| Compound | Space group | System | Theory | Remark | Result |
|---|---|---|---|---|---|
| gas-phase abstraction Ru(cymene)(chd) + H → Ru(cyclo[C(CH(CH2)(CH3))CHCHC(CH3)CHCH])(chd) + H2 | - | chd: 1,3-cyclohexadiene, cymene: p-cymene | ωB97M-V//ωB97X-D3(BJ) | this method missed its lab check on transition metals' reaction enthalpies | enthalpy of reaction at 298 K -7.8 kJ/mol; ΔG<sub>r</sub> at 1 bar and 100 °C -17.4 kJ/mol; ΔG<sub>r</sub> at 1 bar and 200 °C -20.3 kJ/mol; ΔG<sub>r</sub> at 1 bar and 300 °C -23.4 kJ/mol; ΔG<sub>r</sub> at 1 bar and 400 °C -26.5 kJ/mol |
| ionizing collision of an electron with a free AlFCl molecule producing AlCl + F⁺ + 2e | - | - | CCSD(T)//ωB97X-D3(BJ) | not checked against measurements | thermodynamic energy threshold E<sub>thr</sub> at 0 K 21.96 eV |
| CH<sub>2</sub>NH<sub>2</sub>* on Cu(111) | - | - | r2SCAN+rVV10//rev-vdW-DF2 | the same calculation in rev-vdW-DF2 missed its lab check | energy of formation from CH<sub>4</sub>(g), NH<sub>3</sub>(g) and H<sub>2</sub>(g) 1.30 eV |
| single gas-phase pair of neutral Sr and Os atoms | - | state: lowest found, energy reference: free atoms | scalar-relativistic PBE0 | not checked against measurements; lacks spin-orbit coupling, which matters here | E<sub>int</sub> at R = 1.8 Å 3.367 eV; E<sub>int</sub> at R = 2 Å 0.205 eV; E<sub>int</sub> at R = 2.2 Å -0.818 eV |
| aqueous-phase Ga–N bond scission in the GaN cluster model Ga(OH)<sub>2</sub>(H<sub>2</sub>O)-NHGa(OH)<sub>2</sub>(H<sub>2</sub>O) by CH3COOH | - | 3 extra explicit H2O, [etchant] = 1 M, incoming ligand coordinates to the metal first | PBE0-D3(BJ)/SMD//B3LYP-D4 | this method missed its lab check; the metal has fewer neighbors than in many solids, so may react far more easily than its film; the metal may hold too few waters; ωB97M-V's barriers on metals are below measured ones; forms with a further bridge, which can be much lower, were left out | ΔG‡(25 °C, largest rise from reactants or any earlier minimum) 43.8 kJ/mol; log10(k<sub>Eyring</sub>/s⁻¹) per bond at 25 °C with 1 mol/L etchant 5.1 |
| 3C-SiC | F-43m, #216 | oxygen-for-carbon substitution | DFT-HSE06 | a further charge may be stable | max. stable charge state q 2 e; lowest stable charge state 0.00 e |
| underdense amorphous InGaZnO<sub>4</sub> of density 5.53 g/cm³ | - | O atom (bonded to 3 In; 2.70 Å from the defect) at an O vacancy (charge 0; the missing O was bonded to 3 In and 1 Ga; nearest metals In at 1.5 Å, Ga at 1.8 Å, In at 2.6 Å, In at 2.7 Å and Ga at 3.2 Å) | LAK on r2SCAN geometries | such values missed their lab check; a learned potential made the glass; includes a lasting rearrangement of the glass | NQCC C_Q for ¹⁷O 2.69 MHz |
| OH-terminated amorphous SiO<sub>2</sub> (4.1 OH nm⁻²) | - | reaction [C6H4N3]* + Ru(tmm)(CO)3 → [C6H4N3]Ru(tmm)(CO)2* + CO (Ru(tmm)(CO)3 = tricarbonyl(trimethylenemethane)ruthenium) at a full inhibitor layer of benzotriazole (bound by benzotriazole + OH* → C6H4N3* + H2O; 2.1 per nm²), surface cell area 1.45 nm² | ωB97M-V//r2SCAN+rVV10 | not checked against measurements; one patch of a glass that a learned potential made; the separated products may be too high; the slab has a lower form | overall reaction energy, separated reactants to separated products 0.07 eV |